DFT results

Crystal	System	Method	Remark	Result
the reaction MoF2* + H* → MoF* + HF* on Mo(110)	-	r2SCAN+rVV10//rev-vdW-DF2	this method puts whole depositions too far uphill	ΔE_rxn (species adsorbed separately) 2.13 eV
amorphous SiO2 surface with an OH density of 4.1 nm⁻²	reaction [C7H17NO2Si]H* + MoCl5 → [C7H17NO2Si]MoCl4* + HCl at a full inhibitor layer of (3-aminopropyl)triethoxysilane (bound by APTES + H* → SiC7H18NO2* + C2H6O; 1.4 per nm²), 1.45 nm² cell	r2SCAN+rVV10	not checked against measurements; one patch of a glass that a learned potential made; the slab has a lower form	reaction energy from the separated reactants to the adsorbed products -0.54 eV
Nb(110) with a terrace F density of 7.3 per nm²	etch step *NbF4 + *F → NbF5(g) (the Nb is an adatom, and takes F from the terrace), 1.23 nm² cell	rev-vdW-DF2//r2SCAN+rVV10	not checked against measurements	net reaction energy after product desorption 3.08 eV; reaction energy to the adsorbed products, before desorption 0.68 eV; desorption energy of the gaseous reaction product 2.41 eV; ΔE_rxn with the product adsorbed in its lowest-energy form found 0.55 eV; E_des of the product from its lowest-energy adsorbed state found 2.53 eV
*Si(CH3)(OC(CH3)(CHC(CH3)(O))) → *SiOC(CH3)(CHC(CH3)(O)) + *CH3 step on iridium (111)	-	optB88-vdW//rev-vdW-DF2	not checked against measurements	ΔE_rxn (species adsorbed separately) 0.72 eV
loss of one H atom from adsorbed CH3CH(CH3)C(CH3)CH3 to the Ru(0001) surface, leaving CH3C(CH3)C(CH3)CH3* and H*	-	RPBE//rev-vdW-DF2	not checked against measurements	ΔE_rxn (species adsorbed separately) -0.29 eV
amorphous Al2O3 surface with an OH density of 7.2 nm⁻²	reaction [C4H7O2]* + MoCl5 → Cl* + [C4H7O2]MoCl4* at a full inhibitor layer of butanoic acid (bound by nPrCOOH + OH* → C4H7O2* + H2O; 4.5 per nm²), 1.11 nm² cell	HSE06-D3(BJ)//r2SCAN+rVV10	not checked against measurements; in the adsorbed product the ligand only bridges to the surface; one patch of a glass that a learned potential made; the slab has a lower form	reaction energy from the separated reactants to the adsorbed products -0.78 eV
surface decomposition of MoO(OH)Cl2* to MoO2Cl2* + H* on the Si termination of Mo3Si(110)	-	r2SCAN+rVV10//rev-vdW-DF2	this method puts whole depositions too far uphill	ΔE_rxn (species adsorbed separately) 0.07 eV
N(CH3)2_ads + CH3OH_ads → HN(CH3)2_ads + CH3O_ads over W(110)	-	rev-vdW-DF2	not checked against measurements	ΔE_rxn (species adsorbed separately) -0.74 eV
CH3C(O)CC(CH3)O* → CH3C(C)O* + CH3CO* on Ru/Si-terminated RuSi(110) with the CsCl structure	-	optB88-vdW//rev-vdW-DF2	not checked against measurements	ΔE_rxn (species adsorbed separately) 0.61 eV
pristine Cu(111)	reaction [C5H9O2]* + HfCl4 → Cl* + [C5H9O2]HfCl3* at a full inhibitor layer of pivalic acid (bound by tBuCOOH → C5H9O2* + ½ H2; 3.4 per nm²), 1.48 nm² cell	optB88-vdW//r2SCAN+rVV10	not checked against measurements; a chelated product may be lower; a product has no bond to the surface, and might desorb	reaction energy from the separated reactants to the adsorbed products -0.86 eV
surface reaction SiH2Cl2(ads) → SiHCl2(ads) + H(ads) on CoSi(100) (Co/Si termination, Co precoverage 20.5 nm⁻²)	1.17 nm² cell	optB88-vdW//rev-vdW-DF2	not checked against measurements; it may split as it lands; an adsorbed state may be short-lived	ΔE_rxn (species adsorbed separately) -1.95 eV
Rh–hfac bond cleavage on Rh(111) (Rh(hfac)(CO)* → Rh(CO)* + hfac*)	hfac: hexafluoroacetylacetonate	RPBE//rev-vdW-DF2	this method puts whole depositions too far uphill	ΔE_rxn (species adsorbed separately) 0.25 eV
amorphous Si3N4 with 4.3 NH2 and 4.3 NH per nm²	reaction [C5H9O2]* + MoCl5 → Cl* + [C5H9O2]MoCl4 at a full inhibitor layer of pivalic acid (bound by tBuCOOH + NH2* → C5H9O2* + NH3; 3.4 per nm²), less one molecule per cell,, 1.16 nm² cell	HSE06-D3(BJ)//r2SCAN+rVV10	not checked against measurements; its edge-sharing tetrahedra may be unusually reactive; one patch of a glass that a learned potential made; the slab has a lower form	reaction energy from the separated reactants to the adsorbed products -0.61 eV; ΔE, separated reactants → separated products 0.04 eV
the reaction Ni(acac)2* + H* → Ni(acac)* + Hacac* on Al/Ni-terminated NiAl(110)	Hacac: acetylacetone (enol), acac: acetylacetonate	optB88-vdW//rev-vdW-DF2	this method puts whole depositions too far uphill	ΔE_rxn (species adsorbed separately) 0.30 eV
splitting of molecularly adsorbed N2 into 2 N adatoms on Ni/Si-terminated NiSi(111)	-	RPBE//rev-vdW-DF2	not checked against measurements	ΔE_rxn (species adsorbed separately) -1.17 eV
reaction cyclo[CCHCHCHCHCH]* → cyclo[CCCHCHCHCH]* + H* on Si-terminated hexagonal MoSi2(10-11)	-	RPBE//rev-vdW-DF2	not checked against measurements	ΔE_rxn (species adsorbed separately) 0.31 eV
the reaction CH3CH2I* → C2H5* + I* on Co(0001)	-	rev-vdW-DF2	not checked against measurements	ΔE_rxn (species adsorbed separately) -1.29 eV